{"compound": "Mn (manganese)", "space_group": "Im-3m", "method": "DFT (PBEsol)", "density of states N(E) averaged over approximately E_F ± 0.2 eV [states/eV per atom]": 2.095, "Fermi-surface average of v_F [10⁵ m/s]": 3.227, "G_H [GPa]": 65.23, "E_VRH [GPa]": 182.8, "single-crystal elastic constant C11 [GPa]": 336.2, "single-crystal elastic constant C12 [GPa]": 294.3, "experiment": "Mn (α, I-43m): shear modulus = 79.5 GPa, Young's modulus = 198 GPa (polycrystal, 298 K, annealed)"}
{"compound": "TaReS3Te", "space_group": "P3m1", "method": "rev-vdW-DF2", "density of states N(E) averaged over approximately E_F ± 0.2 eV [states/eV per atom]": 0.704}
{"compound": "PbSi4C3Ge2", "space_group": "P3m1", "method": "DFT-LDA", "remark": "doubtful", "density of states N(E) averaged over approximately E_F ± 0.2 eV [states/eV per atom]": 0.203}
{"compound": "PtNiAl3", "space_group": "P3m1", "system": "+1.6% uniaxial strain along [1-100]", "method": "r2SCAN meta-GGA", "density of states N(E) averaged over approximately E_F ± 0.2 eV [states/eV per atom]": 0.198}
{"compound": "rock-salt ScSb", "space_group": "Fm-3m", "method": "DFT (PBE)", "density of states N(E) averaged over approximately E_F ± 0.2 eV [states/eV per atom]": 0.184, "Fermi-surface average of v_F [10⁵ m/s]": 6.529, "G_H [GPa]": 35.52, "E_VRH [GPa]": 90.35, "single-crystal elastic constant C11 [GPa]": 151.0, "single-crystal elastic constant C12 [GPa]": 23.54}
{"compound": "ordered Ta0.5Nb0.5", "space_group": "Cmmm", "system": "+2.25% shear strain between [010] and [001]", "method": "DFT (PBE)", "density of states N(E) averaged over approximately E_F ± 0.2 eV [states/eV per atom]": 1.438, "Fermi-surface average of v_F [10⁵ m/s]": 5.198, "elastic strain energy [meV atom⁻¹]": 1.517, "shear stress τ [GPa]": 1.237}
{"compound": "HfZrNiSi2", "space_group": "I-4m2", "method": "DFT-LDA", "density of states N(E) averaged over approximately E_F ± 0.2 eV [states/eV per atom]": 0.846}
{"compound": "Cu2ZnSnO4", "space_group": "P4mm", "system": "at 3 GPa", "method": "r2SCAN meta-GGA", "density of states N(E) averaged over approximately E_F ± 0.2 eV [states/eV per atom]": 0.266}